We ran RPBE on r²SCAN geometries on interstitial V in NiSi [Pnma] (remark: not checked against measurements; it pushes an atom of Ni off its site) and found that its V defect formation energy (reference: elemental bulk V) is 1.64 eV.
When a Ga-for-Zr substitution in ZrB<sub>2</sub> [P6/mmm, no. 191] (rich limits set by the pure elements or spontaneous vacancies, ignoring other compounds) is calculated with RPBE on r²SCAN geometries (remark: not checked against measurements; may not be converged with the cell's size), the solution energy of Ga under Zr-rich conditions, relative to bulk Ga is 4.99 eV and the solution energy of Ga under B-rich conditions, relative to bulk Ga is 2.01 eV.
We ran RPBE on r²SCAN geometries on interstitial Ru in Ta2C [P-3m1] (remark: not checked against measurements) and found that its Ru defect formation energy (reference: elemental bulk Ru) is 5.65 eV.
We ran DFT-r2SCAN on an interstitial Sn atom in phosphosilicate glass with P/Si ratio 1/8 (charge +2, Fermi level at mid-gap, mean over cells' lowest sites) (remark: not checked against measurements; the glass is a bond-switching model) and found that its formation energy in the Sn-rich limit (bulk Sn reference) is 2.21 eV and its solution energy relative to a free Sn atom is -0.92 eV.
When an Y-for-Al substitution in Ru<sub>2</sub>Al<sub>3</sub> [I4/mmm, no. 139] (the lowest of the inequivalent sites) is calculated with DFT-r2SCAN (remark: not checked against measurements), the solution energy of Y relative to bulk Y and bulk Al is 1.60 eV.
When a Ca-for-Ti substitution in TiSi<sub>2</sub> [Fddd, no. 70] (rich limits set by the pure elements or spontaneous vacancies, ignoring other compounds) is calculated with PBEsol on r²SCAN geometries (remark: not checked against measurements), the solution energy of Ca under Ti-rich conditions, relative to bulk Ca is 3.57 eV and the solution energy of Ca under Si-rich conditions, relative to bulk Ca is 1.56 eV.
We ran RPBE on r²SCAN geometries on Y on Ir's site in IrO2 [P42/mnm] (rich limits set by the pure elements or spontaneous vacancies, ignoring other compounds) (remark: not checked against measurements) and found that its solution energy of Y under Ir-rich conditions, relative to bulk Y is -5.88 eV and its solution energy of Y under O-rich conditions, relative to bulk Y is -7.71 eV.